Calculated properties

According to rev-vdW-DF2, SiHCl2 adsorbed on Ni-terminated δ-Ni2Si(100) (axes b < a < c) precovered with 22.9 Ni per nm² (1.05 nm² cell) has a shortest bond from adsorbate Cl to surface Ni of 2.27 Å, a shortest bond from adsorbate Si to surface Ni of 2.22 Å, a shortest bond from adsorbate H to surface Ni of 1.55 Å, a longest Cl-Si bond length within the adsorbate of 2.33 Å and a Si-H bond length within the adsorbate of 1.75 Å.